TaN (11-20) surface (P-6m2, hexagonal), nitrogen atom 0.06 Å under the outermost atom of a relaxed 16.1 Å WC-type slab, 1×1 surface unit cell, cut between layers 1.47 Å apart, tantalum and nitrogen exposed on each face
functional: r²SCAN
remark: r2SCAN probably overstates the clean faces' magnetism
vertical shift from the bulk lattice site (positive towards the vacuum): -0.14 Å
magnitude of the lateral shift from the unrelaxed bulk position: 0.11 Å
Bader charge: -1.53 e
d_min(N-Ta): 2.065 Å
local magnetic moment: 0.01 μ_B